First-principles data

formula & space group & case & functional & remark & result \\
\hline
ScPtP & Pnma & after r2SCAN structural relaxation, unit cell with b < a < c & PBEsol + Boltzmann transport with a constant mean free path & the same calculation in r2SCAN missed its lab check & ordinary weak-field Hall coefficient at 295 K (negative if electron-like) (field along a) 59.2 ×10⁻¹⁰ m³/C; ordinary weak-field Hall coefficient at 295 K (negative if electron-like) (field along b) 35.1 ×10⁻¹⁰ m³/C; ordinary weak-field Hall coefficient at 295 K (negative if electron-like) (field along c) -0.274 ×10⁻¹⁰ m³/C; ordinary weak-field Hall coefficient at 295 K (negative if electron-like) (averaged over directions) 31.4 ×10⁻¹⁰ m³/C \\
LaRhGe$_{2}$ & Cmcm & relaxed using the r2SCAN functional, c the shortest axis and b the longest & LAK + Boltzmann transport with a constant mean free path & the same calculation in r2SCAN missed its lab check; a component's sign depends on the scattering that is assumed; so anisotropic that a polycrystal's value can lie far from the mean & ordinary weak-field Hall coefficient at 295 K (negative if electron-like) (field along a) 4.16 ×10⁻¹⁰ m³/C; ordinary weak-field Hall coefficient at 295 K (negative if electron-like) (field along b) -0.134 ×10⁻¹⁰ m³/C; ordinary weak-field Hall coefficient at 295 K (negative if electron-like) (field along c) 1.80 ×10⁻¹⁰ m³/C; ordinary weak-field Hall coefficient at 295 K (negative if electron-like) (averaged over directions) 1.94 ×10⁻¹⁰ m³/C \\
Ni2Si & Pnma & r2SCAN structure, axes b < a < c & HSE06 + Boltzmann transport with a constant relaxation time & the same calculation in r2SCAN missed its lab check on Hall coefficients for a constant mean free path; the mean Hall coefficient's sign depends on the scattering that is assumed & ordinary weak-field Hall coefficient at 295 K (negative if electron-like) (field along a) 0.626 ×10⁻¹⁰ m³/C; ordinary weak-field Hall coefficient at 295 K (negative if electron-like) (field along b) -2.61 ×10⁻¹⁰ m³/C; ordinary weak-field Hall coefficient at 295 K (negative if electron-like) (field along c) 2.73 ×10⁻¹⁰ m³/C; ordinary weak-field Hall coefficient at 295 K (negative if electron-like) (averaged over directions) 0.250 ×10⁻¹⁰ m³/C \\
Hf$_{3}$As$_{2}$ & Pnma & r²SCAN geometry, b < c < a setting & r2SCAN + Boltzmann transport with a constant mean free path & this method missed its lab check & ordinary weak-field Hall coefficient at 295 K (negative if electron-like) (field along a) -5.47 ×10⁻¹⁰ m³/C; ordinary weak-field Hall coefficient at 295 K (negative if electron-like) (field along b) -20.6 ×10⁻¹⁰ m³/C; ordinary weak-field Hall coefficient at 295 K (negative if electron-like) (field along c) -0.032 ×10⁻¹⁰ m³/C; ordinary weak-field Hall coefficient at 295 K (negative if electron-like) (averaged over directions) -8.69 ×10⁻¹⁰ m³/C \\
beta-yttrium trialuminide & - & crystal structure from r2SCAN & PBEsol + Boltzmann transport with a constant mean free path & the same calculation in r2SCAN missed its lab check; the mean Hall coefficient's sign depends on the scattering that is assumed & ordinary weak-field Hall coefficient at 295 K (negative if electron-like) (field along a) 3.52 ×10⁻¹⁰ m³/C; ordinary weak-field Hall coefficient at 295 K (negative if electron-like) (field along c) -6.00 ×10⁻¹⁰ m³/C; ordinary weak-field Hall coefficient at 295 K (negative if electron-like) (averaged over directions) 0.346 ×10⁻¹⁰ m³/C \\
La$_{4}$As$_{3}$ & I-43d & crystal structure from r2SCAN & r2SCAN+SOC + Boltzmann transport with a constant mean free path & the same calculation in r2SCAN missed its lab check; without dispersion, so weakly bound layers or chains may lie too far apart; the mean Hall coefficient's sign depends on the scattering that is assumed & ordinary weak-field Hall coefficient at 295 K (negative if electron-like) -1.09 ×10⁻¹⁰ m³/C \\
PbTaSe$_{2}$ & P-6m2 & crystal structure from r2SCAN & r2SCAN+SOC + Boltzmann transport with a constant mean free path & the same calculation in r2SCAN missed its lab check; the lattice has imaginary phonons at 295 K in one or more functionals; a component's sign depends on the scattering that is assumed; so anisotropic that a polycrystal's value can lie far from the mean & ordinary weak-field Hall coefficient at 295 K (negative if electron-like) (field along a) 6.51 ×10⁻¹⁰ m³/C; ordinary weak-field Hall coefficient at 295 K (negative if electron-like) (field along c) 2.00 ×10⁻¹⁰ m³/C; ordinary weak-field Hall coefficient at 295 K (negative if electron-like) (averaged over directions) 5.01 ×10⁻¹⁰ m³/C \\
B2 LuZn & Pm-3m & crystal structure from r2SCAN & PBEsol + Boltzmann transport with a constant mean free path & the same calculation in r2SCAN missed its lab check; the mean Hall coefficient's sign depends on the scattering that is assumed & ordinary weak-field Hall coefficient at 295 K (negative if electron-like) 0.816 ×10⁻¹⁰ m³/C \\
Pb$_{2}$Bi$_{2}$Te$_{5}$ & P-3m1 & crystal structure from r2SCAN & HSE06 + Boltzmann transport with a constant relaxation time & the same calculation in r2SCAN missed its lab check on Hall coefficients for a constant mean free path; without dispersion, so weakly bound layers or chains may lie too far apart; its Fermi surface is small, so slight doping could change this greatly; it has a gap, or nearly one, in some functional, so may be no metal; this method found a gap on its coarse mesh, which may be false; so anisotropic that a polycrystal's value can lie far from the mean & ordinary weak-field Hall coefficient at 295 K (negative if electron-like) (field along a) 240 ×10⁻¹⁰ m³/C; ordinary weak-field Hall coefficient at 295 K (negative if electron-like) (field along c) 91.0 ×10⁻¹⁰ m³/C; ordinary weak-field Hall coefficient at 295 K (negative if electron-like) (averaged over directions) 190 ×10⁻¹⁰ m³/C \\
NaCl-type yttrium monoarsenide & - & - & RPBE + Boltzmann transport with electron-phonon scattering & the same calculation in r2SCAN missed its lab check on Hall coefficients for a constant mean free path; the functionals disagree on the Hall coefficient's sign & ordinary weak-field Hall coefficient at 295 K (negative if electron-like) -3.32 ×10⁻¹⁰ m³/C; phonon-limited Hall mobility at 295 K 11 cm²/(V s) \\
Cu$_{3}$P (cuprous phosphide) & P-3m1 & crystal structure from r2SCAN & HSE06 + Boltzmann transport with a constant mean free path & the same calculation in r2SCAN missed its lab check; the lattice has imaginary phonons at 295 K in one or more functionals; a component's sign depends on the scattering that is assumed & ordinary weak-field Hall coefficient at 295 K (negative if electron-like) (field along a) -0.059 ×10⁻¹⁰ m³/C; ordinary weak-field Hall coefficient at 295 K (negative if electron-like) (field along c) 4.66 ×10⁻¹⁰ m³/C; ordinary weak-field Hall coefficient at 295 K (negative if electron-like) (averaged over directions) 1.51 ×10⁻¹⁰ m³/C \\
B19′ ZrCu & - & r2SCAN-optimized geometry with lattice parameters a < b < c & PBEsol + Boltzmann transport with a constant mean free path & the same calculation in r2SCAN missed its lab check; the lattice has imaginary phonons at 295 K in one or more functionals; the mean Hall coefficient's sign depends on the scattering that is assumed & ordinary weak-field Hall coefficient at 295 K (negative if electron-like) (averaged over directions) -0.204 ×10⁻¹⁰ m³/C \\
Ti2Ni-type Hf$_{2}$Rh & - & crystal structure from r2SCAN & HSE06 + Boltzmann transport with a constant mean free path & the same calculation in r2SCAN missed its lab check; the mean Hall coefficient's sign depends on the scattering that is assumed; may not be converged & ordinary weak-field Hall coefficient at 295 K (negative if electron-like) -0.329 ×10⁻¹⁰ m³/C \\
Li$_{2}$Ni$_{12}$P$_{7}$ & P-6 & crystal structure from r2SCAN & PBEsol + Boltzmann transport with a constant mean free path & the same calculation in r2SCAN missed its lab check; a component's sign depends on the scattering that is assumed; so anisotropic that a polycrystal's value can lie far from the mean & ordinary weak-field Hall coefficient at 295 K (negative if electron-like) (field along a) 2.31 ×10⁻¹⁰ m³/C; ordinary weak-field Hall coefficient at 295 K (negative if electron-like) (field along c) 0.069 ×10⁻¹⁰ m³/C; ordinary weak-field Hall coefficient at 295 K (negative if electron-like) (averaged over directions) 1.57 ×10⁻¹⁰ m³/C \\
SrHg & Pm-3m & r2SCAN structure & PBEsol + Boltzmann transport with a constant mean free path & the same calculation in r2SCAN missed its lab check & ordinary weak-field Hall coefficient at 295 K (negative if electron-like) 0.573 ×10⁻¹⁰ m³/C \\
Ba$_{2}$Pd & Pnma & after r2SCAN structural relaxation, unit cell with b < a < c & LAK + Boltzmann transport with a constant mean free path & the same calculation in r2SCAN missed its lab check; so anisotropic that a polycrystal's value can lie far from the mean & ordinary weak-field Hall coefficient at 295 K (negative if electron-like) (field along a) 8.49 ×10⁻¹⁰ m³/C; ordinary weak-field Hall coefficient at 295 K (negative if electron-like) (field along b) 7.77 ×10⁻¹⁰ m³/C; ordinary weak-field Hall coefficient at 295 K (negative if electron-like) (field along c) 2.64 ×10⁻¹⁰ m³/C; ordinary weak-field Hall coefficient at 295 K (negative if electron-like) (averaged over directions) 6.30 ×10⁻¹⁰ m³/C \\
La2MgNi2 & P4/mbm & r2SCAN structure & r2SCAN + Boltzmann transport with a constant mean free path & this method missed its lab check & ordinary weak-field Hall coefficient at 295 K (negative if electron-like) (field along a) -1.24 ×10⁻¹⁰ m³/C; ordinary weak-field Hall coefficient at 295 K (negative if electron-like) (field along c) -1.43 ×10⁻¹⁰ m³/C; ordinary weak-field Hall coefficient at 295 K (negative if electron-like) (averaged over directions) -1.31 ×10⁻¹⁰ m³/C \\
D022 TaNi3 & I4/mmm & r2SCAN structure & r2SCAN+SOC + Boltzmann transport with a constant relaxation time & the same calculation in r2SCAN missed its lab check on Hall coefficients for a constant mean free path & ordinary weak-field Hall coefficient at 295 K (negative if electron-like) (field along a) 1.47 ×10⁻¹⁰ m³/C; ordinary weak-field Hall coefficient at 295 K (negative if electron-like) (field along c) 3.20 ×10⁻¹⁰ m³/C; ordinary weak-field Hall coefficient at 295 K (negative if electron-like) (averaged over directions) 2.04 ×10⁻¹⁰ m³/C \\
B2 ruthenium monosilicide & - & - & r2SCAN + Boltzmann transport with electron-phonon scattering & this method missed its lab check on Hall coefficients for a constant mean free path & ordinary weak-field Hall coefficient at 295 K (negative if electron-like) 3.77 ×10⁻¹⁰ m³/C; phonon-limited Hall mobility at 295 K 88 cm²/(V s) \\
Mn5Si3-type Zr$_{5}$Si$_{3}$ & - & crystal structure from r2SCAN & PBEsol + Boltzmann transport with a constant relaxation time & the same calculation in r2SCAN missed its lab check on Hall coefficients for a constant mean free path; a component's sign depends on the scattering that is assumed & ordinary weak-field Hall coefficient at 295 K (negative if electron-like) (field along a) 0.395 ×10⁻¹⁰ m³/C; ordinary weak-field Hall coefficient at 295 K (negative if electron-like) (field along c) 10.5 ×10⁻¹⁰ m³/C; ordinary weak-field Hall coefficient at 295 K (negative if electron-like) (averaged over directions) 3.76 ×10⁻¹⁰ m³/C \\
CaGa$_{2}$ & P6$_{3}$/mmc & crystal structure from r2SCAN & HSE06 + Boltzmann transport with a constant mean free path & the same calculation in r2SCAN missed its lab check; the mean Hall coefficient's sign depends on the scattering that is assumed & ordinary weak-field Hall coefficient at 295 K (negative if electron-like) (field along a) 0.684 ×10⁻¹⁰ m³/C; ordinary weak-field Hall coefficient at 295 K (negative if electron-like) (field along c) -17.1 ×10⁻¹⁰ m³/C; ordinary weak-field Hall coefficient at 295 K (negative if electron-like) (averaged over directions) -5.24 ×10⁻¹⁰ m³/C \\
Lu$_{4}$B$_{3}$C$_{4}$ & P-1 & r2SCAN-optimized geometry with lattice parameters a < b < c & LAK + Boltzmann transport with a constant relaxation time & the same calculation in r2SCAN missed its lab check on Hall coefficients for a constant mean free path; the mean Hall coefficient's sign depends on the scattering that is assumed; so anisotropic that a polycrystal's value can lie far from the mean & ordinary weak-field Hall coefficient at 295 K (negative if electron-like) (averaged over directions) -0.941 ×10⁻¹⁰ m³/C \\
MnP-type palladium monosilicide & - & after r2SCAN structural relaxation, unit cell with b < a < c & r2SCAN+SOC + Boltzmann transport with a constant mean free path & the same calculation in r2SCAN missed its lab check & ordinary weak-field Hall coefficient at 295 K (negative if electron-like) (field along a) 0.707 ×10⁻¹⁰ m³/C; ordinary weak-field Hall coefficient at 295 K (negative if electron-like) (field along b) -3.72 ×10⁻¹⁰ m³/C; ordinary weak-field Hall coefficient at 295 K (negative if electron-like) (field along c) 0.177 ×10⁻¹⁰ m³/C; ordinary weak-field Hall coefficient at 295 K (negative if electron-like) (averaged over directions) -0.946 ×10⁻¹⁰ m³/C \\
Pt5ZnP & P4/mmm & r2SCAN structure & r2SCAN + Boltzmann transport with a constant relaxation time & this method missed its lab check on Hall coefficients for a constant mean free path & ordinary weak-field Hall coefficient at 295 K (negative if electron-like) (field along a) 4.50 ×10⁻¹⁰ m³/C; ordinary weak-field Hall coefficient at 295 K (negative if electron-like) (field along c) 1.47 ×10⁻¹⁰ m³/C; ordinary weak-field Hall coefficient at 295 K (negative if electron-like) (averaged over directions) 3.49 ×10⁻¹⁰ m³/C \\
Sr2Pb3 & P4/mbm & r2SCAN structure & PBEsol + Boltzmann transport with a constant mean free path & the same calculation in r2SCAN missed its lab check & ordinary weak-field Hall coefficient at 295 K (negative if electron-like) (field along a) 1.45 ×10⁻¹⁰ m³/C; ordinary weak-field Hall coefficient at 295 K (negative if electron-like) (field along c) 10.6 ×10⁻¹⁰ m³/C; ordinary weak-field Hall coefficient at 295 K (negative if electron-like) (averaged over directions) 4.51 ×10⁻¹⁰ m³/C \\
cubic Laves phase ZrNi$_{2}$ & - & crystal structure from r2SCAN & HSE06 + Boltzmann transport with a constant relaxation time & the same calculation in r2SCAN missed its lab check on Hall coefficients for a constant mean free path; the lattice has imaginary phonons at 295 K in one or more functionals; the mean Hall coefficient's sign depends on the scattering that is assumed & ordinary weak-field Hall coefficient at 295 K (negative if electron-like) 3.00 ×10⁻¹⁰ m³/C \\
Zr$_{5}$SiSb$_{3}$ & P6$_{3}$/mcm & crystal structure from r2SCAN & LAK + Boltzmann transport with a constant mean free path & the same calculation in r2SCAN missed its lab check & ordinary weak-field Hall coefficient at 295 K (negative if electron-like) (field along a) -22.4 ×10⁻¹⁰ m³/C; ordinary weak-field Hall coefficient at 295 K (negative if electron-like) (field along c) -1.76 ×10⁻¹⁰ m³/C; ordinary weak-field Hall coefficient at 295 K (negative if electron-like) (averaged over directions) -15.5 ×10⁻¹⁰ m³/C \\
Ni$_{2}$SnP & Pnma & r²SCAN geometry, b < c < a setting & r2SCAN+SOC + Boltzmann transport with a constant relaxation time & the same calculation in r2SCAN missed its lab check on Hall coefficients for a constant mean free path; so anisotropic that a polycrystal's value can lie far from the mean & ordinary weak-field Hall coefficient at 295 K (negative if electron-like) (field along a) 3.28 ×10⁻¹⁰ m³/C; ordinary weak-field Hall coefficient at 295 K (negative if electron-like) (field along b) 0.074 ×10⁻¹⁰ m³/C; ordinary weak-field Hall coefficient at 295 K (negative if electron-like) (field along c) 2.35 ×10⁻¹⁰ m³/C; ordinary weak-field Hall coefficient at 295 K (negative if electron-like) (averaged over directions) 1.90 ×10⁻¹⁰ m³/C \\
LiAu$_{3}$Sn$_{4}$ & P6$_{3}$mc & crystal structure from r2SCAN & LAK + Boltzmann transport with a constant relaxation time & the same calculation in r2SCAN missed its lab check on Hall coefficients for a constant mean free path; so anisotropic that a polycrystal's value can lie far from the mean & ordinary weak-field Hall coefficient at 295 K (negative if electron-like) (field along a) 3.24 ×10⁻¹⁰ m³/C; ordinary weak-field Hall coefficient at 295 K (negative if electron-like) (field along c) 6.52 ×10⁻¹⁰ m³/C; ordinary weak-field Hall coefficient at 295 K (negative if electron-like) (averaged over directions) 4.33 ×10⁻¹⁰ m³/C \\
PdBi & Cmc2$_{1}$ & after r2SCAN structural relaxation, unit cell with b < a < c & PBEsol + Boltzmann transport with a constant relaxation time & the same calculation in r2SCAN missed its lab check on Hall coefficients for a constant mean free path & ordinary weak-field Hall coefficient at 295 K (negative if electron-like) (field along a) 0.326 ×10⁻¹⁰ m³/C; ordinary weak-field Hall coefficient at 295 K (negative if electron-like) (field along b) 0.721 ×10⁻¹⁰ m³/C; ordinary weak-field Hall coefficient at 295 K (negative if electron-like) (field along c) 3.10 ×10⁻¹⁰ m³/C; ordinary weak-field Hall coefficient at 295 K (negative if electron-like) (averaged over directions) 1.38 ×10⁻¹⁰ m³/C \\
CoPdP & P4/nmm & crystal structure from r2SCAN & r2SCAN+SOC + Boltzmann transport with a constant relaxation time & the same calculation in r2SCAN missed its lab check on Hall coefficients for a constant mean free path; the mean Hall coefficient's sign depends on the scattering that is assumed & ordinary weak-field Hall coefficient at 295 K (negative if electron-like) (field along a) 10.7 ×10⁻¹⁰ m³/C; ordinary weak-field Hall coefficient at 295 K (negative if electron-like) (field along c) -1.93 ×10⁻¹⁰ m³/C; ordinary weak-field Hall coefficient at 295 K (negative if electron-like) (averaged over directions) 6.47 ×10⁻¹⁰ m³/C \\
Cs$_{4}$Au$_{7}$Sn$_{2}$ & R-3m & crystal structure from r2SCAN & r2SCAN + Boltzmann transport with a constant relaxation time & this method missed its lab check on Hall coefficients for a constant mean free path; a component's sign depends on the scattering that is assumed & ordinary weak-field Hall coefficient at 295 K (negative if electron-like) (field along a) -1.14 ×10⁻¹⁰ m³/C; ordinary weak-field Hall coefficient at 295 K (negative if electron-like) (field along c) -28.5 ×10⁻¹⁰ m³/C; ordinary weak-field Hall coefficient at 295 K (negative if electron-like) (averaged over directions) -10.3 ×10⁻¹⁰ m³/C \\